DFT results

| Crystal | Symmetry | Theory | Result |
|---|---|---|---|
| rhombohedral Mo₂Mn₃Si | R3̄m | r2SCAN meta-GGA | quadrupole coupling size (Mn) 20.8 MHz; highest NQR line (Mn) 5.71 MHz; field gradient Vzz (Si) -3.23 ×10²¹ V/m²; field gradient's asymmetry (Si) 0.01 |
| MnZn2 | I41/amd | r2SCAN meta-GGA | elastic constant (C11) 129 GPa; elastic constant (C12) 50.1 GPa; elastic constant (C13) 77.5 GPa; elastic constant (C33) 132 GPa; elastic constant (C44) 77.1 GPa; elastic constant (C66) 65.0 GPa |
| rhombohedral Cs₄Au₇Sn₂ | R3̄m | r2SCAN meta-GGA | states at the Fermi level 0.24 per eV per atom |
| monoclinic Mg₃IrIn | P2₁/m | r2SCAN meta-GGA | interband ε2 (0.5 eV) 55; interband ε2 (0.75 eV) 43; interband ε2 (1 eV) 29; interband ε2 (1.25 eV) 21; interband ε2 (1.5 eV) 20; interband ε2 (2 eV) 18 |